{"compound": "KGeBrF2", "space_group": "P21/m", "method": "r2SCAN+rVV10", "density [g/cm³]": 3.28, "energy above competing phases [meV/atom]": 69, "cohesive energy [eV/atom]": 3.80}
{"compound": "LuThO3Br", "space_group": "P4/nmm", "method": "r2SCAN+rVV10", "static dielectric constant": 21.3}
{"compound": "EuSnBr4 (europium tin bromide)", "space_group": "R-3m", "method": "r2SCAN+rVV10", "calculated band gap [eV]": 0.00}
{"compound": "KTb2CuS4 (potassium terbium copper sulfide)", "space_group": "Cmcm", "method": "DFT-HSE06", "remark": "4f levels left out", "calculated band gap [eV]": 1.87}